Calculated properties

According to r2SCAN+rVV10, the band of the Si-O stretch of OH bonded to Si (mixed with the bend of OH bonded to Si; motion of the slab's own bonds; the higher in wavenumber of 2 such; one mode per cell) at the reacting site after the step O-HfCl2(OH)* + H2O → O-HfCl(OH)2* + HCl (earlier: HfCl4 binds at O-H and loses Cl as HCl, then H2O replaces the grafted group's Cl with OH, releasing HCl) on low-cristobalite SiO₂(101) (single-silanol coverage: 4.9 nm⁻²) (1.6 nm² cell) (remark: not checked against measurements; the product may have lower forms) has an infrared intensity (per cell, field normal to the surface) of 3.9 km/mol.